Simulation summary

When a Zn atom (bonded to 4 O; to 3 O without the defect; 2.82 Å from the defect) at interstitial H (charge -1; as a hydroxyl; nearest metals Zn at 2.2 Å, Zn at 2.3 Å, Zn at 2.4 Å, Zn at 2.5 Å and Zn at 2.8 Å) in amorphous Ga-Zn oxide (Ga:Zn = 1:1) is calculated with LAK on r2SCAN geometries (remark: such values missed their lab check; a learned potential made the glass; metals trap two of the electrons; includes a lasting rearrangement of the glass), the electric quadrupole interaction constant C_Q(⁶⁷Zn) is -18.2 MHz. When a Zn atom (bonded to 3 O; to 4 O without the defect; 2.82 Å from the defect) at an O vacancy with one H 3.7 Å away (charge -1; as H on metal; the missing O was bonded to 4 Zn; the metals nearest to the vacant site are Zn at 1.3 Å, Zn at 1.7 Å, Zn at 1.7 Å, Zn at 2.8 Å and In at 3.3 Å) in a-In-Zn-O (cation ratio In:Zn = 1:3) is calculated with LAK on r2SCAN geometries (remark: such values missed their lab check; a learned potential made the glass; it may ionize in a larger cell; metals trap two of the electrons, and in HSE06 such forms are almost never as stable as charge +1; includes a lasting rearrangement of the glass), the electric quadrupole interaction constant C_Q(⁶⁷Zn) is 53.8 MHz. We ran HSE06 on r2SCAN geometries on a Zn atom (bonded to 4 O at 1.92 to 2.05 Å) in a-In-Zn-O (cation ratio In:Zn = 2:1) (melt-quench model no. 8, without defects) (remark: such values missed their lab check; a learned potential made the glass) and found that its electric quadrupole interaction constant C_Q(⁶⁷Zn) is 25.0 MHz. We ran HSE06 on r2SCAN geometries on a Zn atom (bonded to 4 O at 1.91 to 2.33 Å) in amorphous oxide with a metal composition of In:Ga:Zn = 1:3:6 (melt-quench model no. 7, without defects) (remark: such values missed their lab check; a learned potential made the glass) and found that its electric quadrupole interaction constant C_Q(⁶⁷Zn) is 33.8 MHz. We ran r²SCAN on a Zn atom (bonded to 4 O; 3.48 Å from the defect) at an O vacancy (charge 0; the missing O was bonded to 1 Ga and 2 Zn; nearest metals Ga at 1.5 Å, Zn at 1.5 Å, Zn at 2.1 Å, Ga at 3.2 Å and Zn at 3.4 Å) in a-Ga-Zn-O (cation ratio Ga:Zn = 1:2) (remark: such values missed their lab check; a learned potential made the glass) and found that its electric quadrupole interaction constant C_Q(⁶⁷Zn) is 13.5 MHz and its electric field gradient asymmetry parameter is 0.61. We ran LAK on r2SCAN geometries on a Zn atom (neighbours O at 1.94 and 2.13 Å; H at 1.70 Å; nearest metal Zn at 2.43 Å; 1.61 Å from the defect) at an O vacancy with one H 2.4 Å away (charge -1; as H on metal; the missing O was bonded to 4 Zn; the metals nearest to the vacant site are Zn at 1.6 Å, Zn at 1.6 Å, Zn at 1.8 Å, Zn at 2.3 Å and Zn at 3.2 Å) in a-Ga-Zn-O (cation ratio Ga:Zn = 1:5) (remark: such values missed their lab check; a learned potential made the glass; the structure isn't a minimum in HSE06; it may ionize in a larger cell; metals trap two of the electrons, and in HSE06 such forms are almost never as stable as charge +1) and found that its electric quadrupole interaction constant C_Q(⁶⁷Zn) is 16.3 MHz and its electric field gradient asymmetry parameter is 0.63. We ran r²SCAN on a Zn atom (bonded to 4 O; 3.86 Å from the defect) at an O vacancy (charge 0; the missing O was bonded to 1 In and 3 Zn; nearest metals Zn at 1.7 Å, Zn at 1.9 Å, Zn at 2.0 Å, In at 2.6 Å and Zn at 3.1 Å) in a-In-Zn-O (cation ratio In:Zn = 1:5) (remark: such values missed their lab check; a learned potential made the glass; it may ionize in a larger cell) and found that its electric quadrupole interaction constant C_Q(⁶⁷Zn) is -36.3 MHz and its electric field gradient asymmetry parameter is 0.66. We ran r²SCAN on a Zn atom (bonded to 5 O; to 4 O without the defect; 3.70 Å from the defect) at an O vacancy holding one H (charge -1; as H on metal; the missing O was bonded to 1 Ga and 2 Zn; nearest metals Zn at 1.6 Å, Ga at 1.7 Å, Zn at 2.1 Å, Zn at 3.2 Å and Ga at 3.3 Å) in amorphous oxide with a metal composition of In:Ga:Zn = 1:1:2 (remark: such values missed their lab check; a learned potential made the glass; it may ionize in a larger cell; metals trap two of the electrons, and in HSE06 such forms are almost never as stable as charge +1) and found that its electric quadrupole interaction constant C_Q(⁶⁷Zn) is 9.2 MHz and its electric field gradient asymmetry parameter is 0.32. We ran r²SCAN on a Zn atom (bonded to 5 O at 1.90 to 2.33 Å) in amorphous oxide with a metal composition of In:Ga:Zn = 1:4:1 (melt-quench model no. 8, without defects) (remark: such values missed their lab check; a learned potential made the glass) and found that its electric quadrupole interaction constant C_Q(⁶⁷Zn) is 39.9 MHz and its electric field gradient asymmetry parameter is 0.65. We ran HSE06 on r2SCAN geometries on a Zn atom (bonded to 4 O; 3.38 Å from the defect) at an O vacancy holding one H (charge +1; as H on metal; the missing O was bonded to 3 Ga; nearest metals Ga at 1.7 Å, Ga at 2.1 Å, Ga at 3.0 Å, Ga at 3.0 Å and Zn at 3.1 Å) in a-Ga-Zn-O (cation ratio Ga:Zn = 2:1) (remark: such values missed their lab check; a learned potential made the glass) and found that its electric quadrupole interaction constant C_Q(⁶⁷Zn) is 23.1 MHz. We ran r²SCAN on a Zn atom (bonded to 4 O; 2.71 Å from the defect) at interstitial H (charge -1; as a hydroxyl; nearest metals Zn at 2.5 Å, Zn at 2.6 Å, Ga at 2.6 Å, Zn at 2.7 Å and Zn at 3.0 Å) in amorphous In-Ga-Zn oxide (In:Ga:Zn = 5:1:6) (remark: such values missed their lab check; a learned potential made the glass; it may ionize in a larger cell; metals trap two of the electrons, and in HSE06 such forms are almost never as stable as charge +1; includes a lasting rearrangement of the glass) and found that its electric quadrupole interaction constant C_Q(⁶⁷Zn) is 38.1 MHz and its electric field gradient asymmetry parameter is 0.47. When a Zn atom (bonded to 5 O; to 6 O without the defect; 2.33 Å from the defect) at an O vacancy (charge 0; the missing O was bonded to 4 Zn; nearest metals Zn at 1.4 Å, Zn at 1.6 Å, Zn at 1.7 Å, Zn at 2.3 Å and Zn at 3.1 Å) in amorphous In-Zn oxide (In:Zn = 1:2) is calculated with HSE06 on r2SCAN geometries (remark: such values missed their lab check; a learned potential made the glass; the sign means little, as η is near 1), the electric quadrupole interaction constant C_Q(⁶⁷Zn) is -15.6 MHz. We ran LAK on r2SCAN geometries on a Zn atom (bonded to 4 O; 3.66 Å from the defect) at an O vacancy (charge +2; the missing O was bonded to 1 In, 1 Ga and 2 Zn; nearest metals Zn at 2.1 Å, Zn at 2.3 Å, In at 2.4 Å, Ga at 2.4 Å and Zn at 3.3 Å) in amorphous oxide with a metal composition of In:Ga:Zn = 2:1:3 (remark: such values missed their lab check; a learned potential made the glass) and found that its electric quadrupole interaction constant C_Q(⁶⁷Zn) is 16.4 MHz. We ran LAK on r2SCAN geometries on a Zn atom (bonded to 4 O; 2.51 Å from the defect) at an O vacancy with one H 2.8 Å away (charge -1; as H on metal; the missing O was bonded to 4 In; the metals nearest to the vacant site are In at 1.7 Å, In at 2.0 Å, In at 2.2 Å, In at 2.4 Å and Ga at 3.4 Å) in amorphous oxide with a metal composition of In:Ga:Zn = 3:2:1 (remark: such values missed their lab check; a learned potential made the glass; it may ionize in a larger cell; metals trap two of the electrons, and in HSE06 such forms are almost never as stable as charge +1) and found that its electric quadrupole interaction constant C_Q(⁶⁷Zn) is 32.0 MHz. We ran r²SCAN on a Zn atom (bonded to 4 O; 2.81 Å from the defect) at an O vacancy (charge +2; the missing O was bonded to 2 In, 1 Ga and 1 Zn; nearest metals In at 2.0 Å, Ga at 2.1 Å, In at 2.6 Å, Zn at 2.8 Å and Zn at 3.2 Å) in amorphous oxide with a metal composition of In:Ga:Zn = 3:1:2 (remark: such values missed their lab check; a learned potential made the glass; includes a lasting rearrangement of the glass) and found that its electric quadrupole interaction constant C_Q(⁶⁷Zn) is 37.3 MHz and its electric field gradient asymmetry parameter is 0.41. We ran r²SCAN on a Zn atom (bonded to 4 O; 4.00 Å from the defect) at interstitial H (charge -1; as H on metal; nearest metals Zn at 1.6 Å, In at 1.9 Å, Ga at 3.4 Å, Zn at 3.5 Å and Zn at 3.5 Å) in amorphous oxide with a metal composition of In:Ga:Zn = 2:1:2 (remark: such values missed their lab check; a learned potential made the glass; usually not the lowest form at this charge) and found that its electric quadrupole interaction constant C_Q(⁶⁷Zn) is -17.1 MHz and its electric field gradient asymmetry parameter is 0.81.